Q: What does r2SCAN give for TiNiSb in F-43m?
A: The density is 7.32 g/cm³, the energy above competing phases is 52 meV/atom, the cohesive energy is 4.52 eV/atom and the states at Fermi level is 0.73 per eV per atom.

Task: estimate the the study of a defect (r²SCAN, against HSE06's band edges) result for the fluorine interstitial (F_i) in monoclinic Ag4CdGe2S7 in Cc, no. 9.
Answer: defect's formation energy in mid-gap, under the growth that favours it 0.80 eV and interstitial's formation energy in mid-gap, from its element -2.19 eV

Task: estimate the HSE06 result for trigonal Cs2Sn(NH2)6 in P-3, no. 147.
Answer: theoretical least direct gap 4.25 eV

Q: What does r²SCAN+rVV10 give for orthorhombic NbRhGe (niobium rhodium germanide) in Pnma, no. 62?
A: The density is 9.74 g/cm³, the energy above competing phases is -111 meV/atom, the cohesive energy is 6.24 eV/atom and the states at Fermi level is 0.19 per eV per atom.